Calculated properties

Calculations on indium monotelluride(101) (I4/mcm, tetragonal) (8.1 Å thin film) with MACE-MPA-0 (machine-learned potential) yield a γ_surf of 0.3 J/m^2.
Calculations on SrCo2GeP(100) (I4mm, tetragonal) (5.7 Å thin film) with HSE06 yield a D(E) averaged from about 0.2 eV below to about 0.2 eV above EF of 0.266 states/eV per atom.